DFT results

tetragonal MgLaPd₂Zn in I-4m2, No. 119, (100) surface, 8.0 Å film
functional: r2SCAN+SOC
remark: doubtful
near-Fermi-level density of states (DOS, window half-width ≈ 0.2 eV): 0.503 states/eV per atom

AgRhF4 in Cmmm
functional: DD-r2SCANH
calculated largest gap near EF: 3.726 eV
calculated HOMO-LUMO gap: 3.726 eV